Calculated properties

harmonic transition-state theory on r²SCAN+rVV10//rev-vdW-DF2 predicts that the reaction CH₂CCH* + O* → CHCCH* + OH* on the W(110) surface (remark: the same calculation in rev-vdW-DF2 missed its lab check on barriers) has a log10 of the forward rate constant in s⁻¹ (200 °C, per site at unit coverages) of -6.2, a log10 of the forward rate constant in s⁻¹ (300 °C, per site at unit coverages) of -2.8, a log10 of the forward rate constant in s⁻¹ (400 °C, per site at unit coverages) of -0.4 and a log10 of the backward rate constant in s⁻¹ (300 °C, per site at unit coverages) of 5.8. harmonic transition-state theory on r²SCAN+rVV10//rev-vdW-DF2 gives the reaction Ta((CH3)3CN)(N(CH3)2)3(NH3)* → Ta((CH3)3CN)(N(CH3)2)3* + NH3* on N-terminated ε-TaN(10-11) (remark: the same calculation in rev-vdW-DF2 missed its lab check on barriers) a log10 of the forward rate constant in s⁻¹ (200 °C) of 10.2, a log10 of the forward rate constant in s⁻¹ (300 °C) of 10.8, a log10 of the forward rate constant in s⁻¹ (400 °C) of 11.2 and a log10 of the backward rate constant in s⁻¹ (300 °C, per site at unit coverages) of -4.8. harmonic transition-state theory on rev-vdW-DF2 gives Rh(CH₂CHCH₂)(CO)* → Rh(CO)* + CH₂CHCH₂* on Rh(111) (remark: this method missed its lab check on barriers; DFT didn't follow the whole path) a log10 of the forward rate constant in s⁻¹ (200 °C) of 10.9, a log10 of the forward rate constant in s⁻¹ (300 °C) of 11.1, a log10 of the forward rate constant in s⁻¹ (400 °C) of 11.3 and a log10 of the backward rate constant in s⁻¹ (300 °C, per site at unit coverages) of 11.9. harmonic transition-state theory on optB88-vdW//rev-vdW-DF2 predicts that the reaction Ru(CH2CHCHCH2)(PhEt)* → Ru(cyclo[C(CHCH3)CHCHCHCHCH])(CH2CHCHCH2)* + H* on Ru(10-11) (PhEt: ethylbenzene) (remark: the same calculation in rev-vdW-DF2 missed its lab check on barriers; the barrier may be far too high, as the path may not begin at the reactant's lowest pose) has a log10 of the forward rate constant in s⁻¹ (200 °C) of 5.5, a log10 of the forward rate constant in s⁻¹ (300 °C) of 6.8, a log10 of the forward rate constant in s⁻¹ (400 °C) of 7.7 and a log10 of the reaction probability per collision from the gas (300 °C) of 0.0. harmonic transition-state theory on RPBE//rev-vdW-DF2 gives dissociation of adsorbed C₂H₆ into 2 adsorbed CH₃ on Ir(211) (remark: the reactant is unbound in this method, so this means little) a log10 of the forward rate constant in s⁻¹ (200 °C) of -4.4, a log10 of the forward rate constant in s⁻¹ (300 °C) of -1.5 and a log10 of the forward rate constant in s⁻¹ (400 °C) of 0.6. harmonic transition-state theory on RPBE//rev-vdW-DF2 gives the reaction MoH2* → MoH* + H* on Mo(321) a log10 of the forward rate constant in s⁻¹ (200 °C) of 11.5, a log10 of the forward rate constant in s⁻¹ (300 °C) of 11.8, a log10 of the forward rate constant in s⁻¹ (400 °C) of 12.0 and a log10 of the backward rate constant in s⁻¹ (300 °C, per site at unit coverages) of 10.1. harmonic transition-state theory on rev-vdW-DF2 gives Co(CH₂CHCH₂)(CO)₂* → Co(CH₂CHCH₂)(CO)* + CO* on Al/Co-terminated CoAl(110) (remark: this method missed its lab check on barriers; an earlier saddle may be higher) a log10 of the forward rate constant in s⁻¹ (200 °C) of 9.9, a log10 of the forward rate constant in s⁻¹ (300 °C) of 10.5, a log10 of the forward rate constant in s⁻¹ (400 °C) of 10.9 and a log10 of the backward rate constant in s⁻¹ (300 °C, per site at unit coverages) of 9.0. harmonic transition-state theory on RPBE//rev-vdW-DF2 predicts that the reaction Al(N(CH3)2)2* → Al(N(CH3)2)* + N(CH3)2* on Al-terminated γ-TiAl(110) has a log10 of the forward rate constant in s⁻¹ (200 °C) of 4.4, a log10 of the forward rate constant in s⁻¹ (300 °C) of 6.2, a log10 of the forward rate constant in s⁻¹ (400 °C) of 7.5 and a log10 of the backward rate constant in s⁻¹ (300 °C, per site at unit coverages) of 12.0.